First-principles data

1. Ti$_{2}$MoAl intermetallic (P4/mmm, tetragonal): WC near-Fermi-level density of states (DOS, window half-width ≈ 0.2 eV) 0.660 states/eV per atom, ⟨v$_{F}$⟩ 3.566 10⁵ m/s
2. BaPdAgZn intermetallic (R3m, rhombohedral): r²SCAN near-Fermi-level density of states (DOS, window half-width ≈ 0.2 eV) 0.396 states/eV per atom, ⟨v$_{F}$⟩ 5.838 10⁵ m/s, free-carrier plasma energy averaged over all directions 4.405 eV, basal-plane Drude plasma energy ħω_p 5.120 eV, c-axis Drude plasma frequency 2.404 eV, ρ$_{0λ}$ averaged over transport directions 19.69 10⁻¹⁶ Ω m²
3. ZrTi$_{2}$Ru intermetallic (P4/mmm, tetragonal): HISS near-Fermi-level density of states (DOS, window half-width ≈ 0.2 eV) 0.740 states/eV per atom, ⟨v$_{F}$⟩ 3.620 10⁵ m/s
4. Hf$_{2}$CuNi$_{3}$Al$_{2}$ intermetallic (P$\bar{4}$m2, tetragonal): HSE06 near-Fermi-level density of states (DOS, window half-width ≈ 0.2 eV) 0.441 states/eV per atom
5. ScCuSn (P63mc): optPBE-vdW near-Fermi-level density of states (DOS, window half-width ≈ 0.2 eV) 0.212 states/eV per atom
6. InGa2N2As (Imm2), +1.5% biaxial strain in the (001) plane: MS-PBEl near-Fermi-level density of states (DOS, window half-width ≈ 0.2 eV) 0.127 states/eV per atom, strain energy per atom 2.802 meV/atom, average in-plane stress (σ$_{xx}$ + σ$_{yy}$)/2 (tensile > 0) 1.764 GPa
7. Cu$_{8}$Ga intermetallic (I4/mmm, tetragonal): HSE06 near-Fermi-level density of states (DOS, window half-width ≈ 0.2 eV) 0.232 states/eV per atom
8. CdAgPt$_{2}$In$_{2}$ intermetallic (P$\bar{4}$m2, tetragonal): HSE06 near-Fermi-level density of states (DOS, window half-width ≈ 0.2 eV) 0.335 states/eV per atom, arithmetic mean of the Voigt and Reuss shear moduli 7.19 GPa, VRH-averaged elastic modulus E 21.05 GPa, second-order elastic constant C$_{11}$ 110.0 GPa, second-order elastic constant C$_{12}$ 90.92 GPa, second-order elastic constant C$_{13}$ 86.87 GPa
9. BaSr2CaPt (P4/mmm): MS2 near-Fermi-level density of states (DOS, window half-width ≈ 0.2 eV) 0.712 states/eV per atom
10. Ni$_{2}$Pd$_{2}$GeSi (P4mm, tetragonal): PBEsol near-Fermi-level density of states (DOS, window half-width ≈ 0.2 eV) 0.153 states/eV per atom, arithmetic mean of the Voigt and Reuss shear moduli 68.26 GPa, VRH-averaged elastic modulus E 183.5 GPa, second-order elastic constant C$_{11}$ 245.9 GPa, second-order elastic constant C$_{12}$ 176.9 GPa, second-order elastic constant C$_{13}$ 147.4 GPa
11. Ag$_{2}$LaGeSi (I4mm, tetragonal): r2SCAN-L near-Fermi-level density of states (DOS, window half-width ≈ 0.2 eV) 0.258 states/eV per atom
12. Be5Ti (P6/mmm), on the lattice of Be5Hf: PBEsol near-Fermi-level density of states (DOS, window half-width ≈ 0.2 eV) 0.338 states/eV per atom, free-carrier plasma energy averaged over all directions 3.161 eV, basal-plane Drude plasma energy ħω_p 3.138 eV, c-axis Drude plasma frequency 3.207 eV, ρ$_{0λ}$ averaged over transport directions 18.33 10⁻¹⁶ Ω m², basal-plane ρλ 17.71 10⁻¹⁶ Ω m²
13. InAu$_{2}$Sb (indium gold antimonide) (Pm, monoclinic): HSE06 (remark: doubtful: it relaxed to a cell whose proportions differ from the given one's by over 8%) near-Fermi-level density of states (DOS, window half-width ≈ 0.2 eV) 0.324 states/eV per atom, ⟨v$_{F}$⟩ 10.24 10⁵ m/s
14. BaMg2Au (Cmcm): vdW-DF-C09 (remark: doubtful) near-Fermi-level density of states (DOS, window half-width ≈ 0.2 eV) 0.509 states/eV per atom
15. Zr2RuSi2 (Immm), -0.5% uniaxial strain along [001]: PBEsol near-Fermi-level density of states (DOS, window half-width ≈ 0.2 eV) 0.569 states/eV per atom, strain energy per atom 0.366 meV/atom, uniaxial normal stress (compression negative) -1.430 GPa
16. MoGeSi (C2/c, monoclinic): r2SCAN+SOC near-Fermi-level density of states (DOS, window half-width ≈ 0.2 eV) 0.240 states/eV per atom